Computed values

| compound | system | method | remark | result |
|---|---|---|---|---|
| HCO adsorbed on the Rh(211) surface with 1.7 preadsorbed Cp ligands per nm² | 1.78 nm² cell | rev-vdW-DF2 | the search may have missed a lower arrangement of the layer | shortest C-Rh distance (adsorbate C, surface Rh) 1.91 Å; shortest O-Rh distance (adsorbate O, surface Rh) 2.13 Å; internal C-H bond length of the adsorbate 1.11 Å; internal C-O bond length of the adsorbate 1.26 Å |
| adsorbed CH₃CCC(CH₃)O on RhAl(110) (mixed Al/Rh termination, O precoverage 5.9 nm⁻²) | 1.01 nm² cell | rev-vdW-DF2 | the surface itself rearranges | shortest C-Rh distance (adsorbate C, surface Rh) 2.09 Å; shortest C-Al distance (adsorbate C, surface Al) 2.19 Å; shortest O-Al distance (adsorbate O, surface Al) 1.81 Å; length of the longest C-C bond within the adsorbed species 1.50 Å; internal C-O bond length of the adsorbate 1.33 Å |